According to HISS, (O₂)_i in amorphous In–Ga–Zn–O (In:Ga:Zn = 4:2:3) (remark: a learned potential made the glass; not checked against measurements, and a related check on crystals missed) has a SD of ε(-1/-2) over sites next to voids of 0.34 eV, a SD of ε(0/-2) over sites next to voids of 0.30 eV and a SD of ε(0/-1) over sites next to voids of 0.26 eV.

At the r²SCAN level, an interstitially incorporated O₂ molecule in underdense amorphous InGaZnO₄ (density 5.53 g cm⁻³) (remark: a learned potential made the glass; not checked against measurements, and a related check on crystals missed) shows a SD of ε(0/-2) over sites next to voids of 0.24 eV, a SD of ε(0/-1) over sites next to voids of 0.33 eV and a SD of ε(-1/-2) over sites next to voids of 0.25 eV.

According to HSE06, an interstitial O2 molecule in amorphous In-Ga oxide (In:Ga = 2:1) (remark: a learned potential made the glass; not checked against measurements, and a related check on crystals missed) has a SD of ε(0/-2) over sites next to voids of 0.36 eV, a SD of ε(0/-1) over sites next to voids of 0.47 eV and a SD of ε(-1/-2) over sites next to voids of 0.42 eV.

According to HSE06, an interstitial O2 molecule in amorphous Ga-Zn oxide (Ga:Zn = 1:5) (remark: a learned potential made the glass; not checked against measurements, and a related check on crystals missed) has a SD of ε(0/-2) over sites next to voids of 0.21 eV, a SD of ε(0/-1) over sites next to voids of 0.22 eV and a SD of ε(-1/-2) over sites next to voids of 0.24 eV.

At the DD-PBE0 level, an interstitial O2 molecule in amorphous In-Ga oxide (In:Ga = 1:1) (remark: a learned potential made the glass; not checked against measurements, and a related check on crystals missed) shows a SD of ε(0/-2) over sites next to voids of 0.26 eV, a SD of ε(0/-1) over sites next to voids of 0.30 eV and a SD of ε(-1/-2) over sites next to voids of 0.42 eV.

According to HSE06, the O₂ interstitial in amorphous In-Zn oxide with a cation ratio of In:Zn = 1:2 (remark: a learned potential made the glass; not checked against measurements, and a related check on crystals missed) has a SD of ε(0/-2) over sites next to voids of 0.11 eV, a SD of ε(0/-1) over sites next to voids of 0.17 eV and a SD of ε(-1/-2) over sites next to voids of 0.29 eV.

According to HSE06 (relaxed in HSE06), an interstitial O2 molecule in amorphous In-Ga-Zn oxide (In:Ga:Zn = 1:2:1) (remark: a learned potential made the glass; not checked against measurements, and a related check on crystals missed) has a SD of ε(0/-2) over sites next to voids of 0.19 eV, a SD of ε(0/-1) over sites next to voids of 0.27 eV and a SD of ε(-1/-2) over sites next to voids of 0.24 eV.

At the HSE06 (relaxed in HSE06) level, the O₂ interstitial in amorphous In-Zn oxide with a cation ratio of In:Zn = 1:3 (remark: a learned potential made the glass; not checked against measurements, and a related check on crystals missed) shows a SD of ε(0/-2) over sites next to voids of 0.17 eV, a SD of ε(0/-1) over sites next to voids of 0.32 eV and a SD of ε(-1/-2) over sites next to voids of 0.14 eV.

At the HISS level, (O₂)_i in amorphous In–Ga–Zn–O (In:Ga:Zn = 2:3:1) (remark: a learned potential made the glass; not checked against measurements, and a related check on crystals missed) shows a SD of ε(0/-2) over sites next to voids of 0.13 eV, a SD of ε(0/-1) over sites next to voids of 0.21 eV and a SD of ε(-1/-2) over sites next to voids of 0.27 eV.

According to DD-PBE0, (O₂)_i in amorphous In–Ga–Zn–O (In:Ga:Zn = 1:3:2) (remark: a learned potential made the glass; not checked against measurements, and a related check on crystals missed) has a SD of ε(0/-2) over sites next to voids of 0.26 eV, a SD of ε(0/-1) over sites next to voids of 0.37 eV and a SD of ε(-1/-2) over sites next to voids of 0.31 eV.

According to DD-PBE0, (O₂)_i in amorphous In–Ga–Zn–O (In:Ga:Zn = 5:1:6) (remark: a learned potential made the glass; not checked against measurements, and a related check on crystals missed) has a SD of ε(0/-2) over sites next to voids of 0.17 eV, a SD of ε(0/-1) over sites next to voids of 0.05 eV and a SD of ε(-1/-2) over sites next to voids of 0.34 eV.

According to HISS, (O₂)_i in amorphous In–Ga–Zn–O (In:Ga:Zn = 3:1:1) (remark: a learned potential made the glass; not checked against measurements, and a related check on crystals missed) has a SD of ε(0/-2) over sites next to voids of 0.22 eV, a SD of ε(0/-1) over sites next to voids of 0.34 eV and a SD of ε(-1/-2) over sites next to voids of 0.23 eV.